[LAK ΔSCF on r2SCAN geometries] amorphous In-Ga-Zn-O (In:Ga:Zn = 2:2:1), Ga atom (neighbours O at 1.80, 1.90, 1.90, 1.97 and 2.00 Å; nearest metal Ga at 2.87 Å; 2.33 Å from the defect) at interstitial H (charge +1; as a hydroxyl; nearest metals Ga at 2.3 Å, Ga at 2.5 Å, Ga at 2.5 Å, In at 2.6 Å and Zn at 3.0 Å) (remark: not checked against measurements; a learned potential made the glass; without the cell's charged background, about 0.2 eV higher per unit of positive charge): core-level Ga 2p binding-energy shift (relative to its element's mean in the defect-free film) = 0.18 eV